DFT results

ordered Pd4Te0.5Se0.5 [C2, monoclinic], under biaxial strain of +2% in the (001) plane, other dimensions fixed by PBEsol+DMFT -> maximum PM-phase persistent d-shell moment 0.042 μB, max. d-shell μ_inst 0.708 μB, m*/m_band 1.087
MnGa4 [Im-3m, cubic], shear strain of +3% between the [110] and [001] directions by PBEsol+DMFT (remark: not the ground state) -> maximum PM-phase persistent d-shell moment 0.679 μB, max. d-shell μ_inst 2.004 μB, m*/m_band 1.707
ZrNb3O6 [R-3] by PBEsol+DMFT -> maximum PM-phase persistent d-shell moment 0.000 μB, max. d-shell μ_inst 1.516 μB
CoAu5In2Bi2 [P3m1], at 2 GPa by PBEsol+DMFT -> maximum PM-phase persistent d-shell moment 0.386 μB, max. d-shell μ_inst 1.440 μB, m*/m_band 1.320
Hf2MnPt9 [P4/mmm] by PBEsol+DMFT -> maximum PM-phase persistent d-shell moment 4.190 μB, max. d-shell μ_inst 4.264 μB
FeZn2Al6 [P-62m, hexagonal], (0001) plane strained biaxially by -0.5% by PBEsol+DMFT -> maximum PM-phase persistent d-shell moment 0.146 μB, max. d-shell μ_inst 1.609 μB, m*/m_band 1.094
FeCo3Zn4 [P4/mmm], -3% biaxial strain in the (001) plane by PBEsol+DMFT -> maximum PM-phase persistent d-shell moment 2.010 μB, max. d-shell μ_inst 2.400 μB
PdPtZnTe6 [P312, trigonal] by PBEsol+DMFT -> maximum PM-phase persistent d-shell moment 0.040 μB, max. d-shell μ_inst 0.806 μB, m*/m_band 1.009
Pd6CoAl2 [Fmmm, orthorhombic], (001) plane strained biaxially by +1% by PBEsol+DMFT -> maximum PM-phase persistent d-shell moment 1.852 μB, max. d-shell μ_inst 1.960 μB
HfMn2As2 [I4/mmm], -1% biaxial strain in the (110) plane by PBEsol+DMFT -> maximum PM-phase persistent d-shell moment 0.404 μB, max. d-shell μ_inst 1.922 μB, m*/m_band 1.443
Pd3Sn [Fm-3m, cubic], with the lattice vectors of Ni3Sn by PBEsol+DMFT -> maximum PM-phase persistent d-shell moment 0.010 μB, max. d-shell μ_inst 0.617 μB, m*/m_band 1.005
Pd4CoNi4 [I4/mmm] by PBEsol+DMFT -> maximum PM-phase persistent d-shell moment 1.759 μB, max. d-shell μ_inst 1.951 μB
Hf2NbS3Te3 [P3m1] by PBEsol+DMFT -> maximum PM-phase persistent d-shell moment 0.320 μB, max. d-shell μ_inst 1.755 μB, m*/m_band 1.153
NiVO4 [C2/m, monoclinic] by PBEsol+DMFT -> maximum PM-phase persistent d-shell moment 0.877 μB, max. d-shell μ_inst 1.450 μB, m*/m_band 3.054
V [Pm-3n] by PBEsol+DMFT -> maximum PM-phase persistent d-shell moment 0.325 μB, max. d-shell μ_inst 1.952 μB, m*/m_band 1.341
Sr2RhFeGe2 [P-4m2] by PBEsol+DMFT -> maximum PM-phase persistent d-shell moment 0.574 μB, max. d-shell μ_inst 1.864 μB, m*/m_band 1.314
PtCo4Ni3 [Pmm2], -1% biaxial strain in the (010) plane by PBEsol+DMFT -> maximum PM-phase persistent d-shell moment 1.163 μB, max. d-shell μ_inst 1.718 μB, m*/m_band 2.475
Pt7Co [Fm-3m] by PBEsol+DMFT -> maximum PM-phase persistent d-shell moment 1.880 μB, max. d-shell μ_inst 1.998 μB
Na3Mn2BiO6 [C2], +0.75% biaxial strain in the (001) plane by PBEsol+DMFT -> maximum PM-phase persistent d-shell moment 3.916 μB, max. d-shell μ_inst 3.987 μB
Y2CoNi4Si3 [P-4m2], -2% uniaxial strain along [100] by PBEsol+DMFT -> maximum PM-phase persistent d-shell moment 1.110 μB, max. d-shell μ_inst 1.679 μB, m*/m_band 2.215
3R-MoSe2 [R3m, rhombohedral] by PBEsol+DMFT -> maximum PM-phase persistent d-shell moment 0.000 μB, max. d-shell μ_inst 1.750 μB
WMo3O8 [Immm], on the lattice of WTi3O8 by PBEsol+DMFT -> maximum PM-phase persistent d-shell moment 0.773 μB, max. d-shell μ_inst 1.806 μB, m*/m_band 1.643
Hf2RuGe2 [P4/mbm] by PBEsol+DMFT -> maximum PM-phase persistent d-shell moment 0.060 μB, max. d-shell μ_inst 1.479 μB, m*/m_band 1.050
TiSnS2Se2 [P-3m1] by PBEsol+DMFT -> maximum PM-phase persistent d-shell moment 0.000 μB, max. d-shell μ_inst 1.454 μB, m*/m_band 1.089